DFT results

We ran r2SCAN+rVV10 on the reaction C4H9O3P* + H* + H2O → BuPO3H2 + OH* at a full inhibitor layer of butylphosphonic acid (bound by BuPO3H2 → PC4H10O3* + H*; 2.8 per nm²) on wurtzite CoO(0001) with 5.7 bridging OH per nm² (a model of cobalt's native oxide) (1.40 nm² cell) (remark: this method missed its lab check on layers' densities and losses; a higher saddle may lie on the way; an unconfirmed saddle) and found that its transition-state level, with the zero of energy at the separated reactants is 0.69 eV.
We ran optB88-vdW//r2SCAN+rVV10 on the reaction Ru(PhEt)(Et-chd) → Ru(Et-chd)* + PhEt* (Ru(PhEt)(Et-chd) = (1-ethyl-1,4-cyclohexadiene)(ethylbenzene)ruthenium) on bare Co(0001) (1.47 nm² cell) (remark: r2SCAN+rVV10 missed its lab check on barriers; from a constrained structure, not a true saddle) and found that its transition-state level, with the zero of energy at the separated reactants is -1.78 eV.
We ran rev-vdW-DF2//r2SCAN+rVV10 on the reaction C8H17S* + H2O → OctSH + OH* at a full inhibitor layer of 1-octanethiol (bound by OctSH → C8H17S* + ½ H2; 6.1 per nm²) on clean Cu(111) surface (cell footprint 1.48 nm²) (remark: r2SCAN+rVV10 missed its lab check on layers' densities and losses; a higher saddle may lie on the way; a lower path may exist) and found that its transition-state level, with the zero of energy at the separated reactants is 1.14 eV and its largest barrier from any local minimum along the path is 0.72 eV.
When the reaction [C4H9S]* + Hf(NMe2)4 → NMe2* + [C4H9S]Hf(NMe2)3 (Hf(NMe2)4 = tetrakis(dimethylamido)hafnium) at a full inhibitor layer of butanethiol (bound by BuSH + OH* → C4H9S* + H2O; 5.8 per nm²) on La2O3(0001) (hexagonal, hydroxylated, 10.0 OH/nm²) (cell footprint 1.20 nm²) is calculated with ωB97M-V//r2SCAN+rVV10 (remark: not checked against measurements; from a constrained structure, not a true saddle; the slab has a lower form; the surface has many forms, and lower ones may exist), the transition-state level, with the zero of energy at the separated reactants is 8.43 eV and the reaction barrier from the adsorbed state is 9.13 eV.
We ran rev-vdW-DF2//r2SCAN+rVV10 on the reaction Mo(NMe2)4 → Mo(NMe2)3* + NMe2* (Mo(NMe2)4 = tetrakis(dimethylamido)molybdenum) at a full inhibitor layer of aniline (bound by aniline → C6H6N* + ½ H2; 2.7 per nm²) on clean W(110) surface (cell footprint 1.48 nm²) (remark: not checked against measurements; from a constrained structure, not a true saddle; its electronic state is in doubt) and found that its transition-state level, with the zero of energy at the separated reactants is 3.39 eV, its reaction barrier from the adsorbed state is 4.10 eV and its ΔE_TS = E_TS(with inhibitor) − E_TS(without inhibitor), best site on each surface is 7.63 eV.
When the reaction Hf(NO3)4 → Hf(NO3)3* + NO3* at a full inhibitor layer of (dimethylamino)trimethylsilane (bound by SiMe3(NMe2) + H* → SiC3H9* + C2H7N; 2.5 per nm²), less one molecule per cell, on amorphous HfO2 with 6.7 OH/nm² (cell footprint 1.19 nm²) is calculated with optB88-vdW//r2SCAN+rVV10 (remark: not checked against measurements; one patch of a glass that a learned potential made), the transition-state level, with the zero of energy at the separated reactants is -1.86 eV, the reaction barrier from the adsorbed state is 0.28 eV, the ΔE_TS = E_TS(with inhibitor) − E_TS(without inhibitor), best site on each surface is 0.24 eV and the reaction energy with the products still adsorbed, referenced to the separated reactants is -2.14 eV.
When the reaction Ru(tmm)(CO)3 → Ru(tmm)(CO)2* + CO* (Ru(tmm)(CO)3 = tricarbonyl(trimethylenemethane)ruthenium) at a full inhibitor layer of phenylphosphonic acid (bound by PhPO3H2 → PC6H6O3* + ½ H2; 4.5 per nm²) on clean (100)-oriented TiN surface (cell footprint 1.78 nm²) is calculated with r2SCAN+rVV10 (remark: not checked against measurements; from a constrained structure, not a true saddle), the transition-state level, with the zero of energy at the separated reactants is 3.82 eV and the ΔE_TS = E_TS(with inhibitor) − E_TS(without inhibitor), best site on each surface is 4.59 eV.
When the reaction C3H7O* + H2O → iPrOH + OH* at a full inhibitor layer of isopropanol (bound by iPrOH → C3H7O* + ½ H2; 3.8 per nm²) on clean Ru(0001) surface (cell footprint 1.57 nm²) is calculated with rev-vdW-DF2//r2SCAN+rVV10 (remark: r2SCAN+rVV10 missed its lab check on layers' densities and losses; a lower path may exist; a structure isn't fully relaxed), the transition-state level, with the zero of energy at the separated reactants is 0.17 eV.
We ran optB88-vdW//r2SCAN+rVV10 on the reaction AlCl3 → AlCl3* (between the inhibitors) at a full inhibitor layer of butanethiol (bound by BuSH → C4H9S* + ½ H2; 5.9 per nm²), less one molecule per cell, on clean Mo(110) surface (cell footprint 1.54 nm²) (remark: not checked against measurements; the top may be a constrained point on the way into the layer) and found that its transition-state level, with the zero of energy at the separated reactants is -0.13 eV and its reaction barrier from the adsorbed state is 0.54 eV.
We ran rev-vdW-DF2//r2SCAN+rVV10 on the reaction MoCl5 → MoCl4* + Cl* at a full inhibitor layer of butanethiol (bound by BuSH + OH* → C4H9S* + H2O; 3.8 per nm²), less one molecule per cell, on OH-terminated disordered RuO2 layer on Ru(0001) at 3.8 OH/nm², modelling native ruthenium oxide (cell footprint 1.57 nm²) (remark: not checked against measurements; from a constrained structure, not a true saddle; its electronic state is in doubt; one patch of a glass that a learned potential made; the reference layer relaxed to a lower form; the top may be a constrained point on the way into the layer) and found that its transition-state level, with the zero of energy at the separated reactants is -0.69 eV and its ΔE_TS = E_TS(with inhibitor) − E_TS(without inhibitor), best site on each surface is 1.06 eV.
We ran RPBE//r2SCAN+rVV10 on the reaction Ru(dmbd)(CO)3 → Ru(dmbd)(CO)2* + CO* (Ru(dmbd)(CO)3 = tricarbonyl(2,3-dimethylbutadiene)ruthenium) on pristine NiSi(010) in the Pnma setting, where b is the smallest lattice parameter (cell footprint 1.13 nm²) (remark: r2SCAN+rVV10 missed its lab check on barriers; the slab has a lower form) and found that its transition-state level, with the zero of energy at the separated reactants is 0.58 eV.
When the reaction Ru(tmm)(CO)3 → Ru(tmm)(CO)2* + CO* (with further changes of bonds; Ru(tmm)(CO)3 = tricarbonyl(trimethylenemethane)ruthenium) on clean CoSi2(111) surface with Si-Co-Si trilayer termination (cell footprint 1.10 nm²) is calculated with optB88-vdW//r2SCAN+rVV10 (remark: r2SCAN+rVV10 missed its lab check on barriers; a higher saddle may lie on the way; a lower path may exist), the transition-state level, with the zero of energy at the separated reactants is -1.41 eV.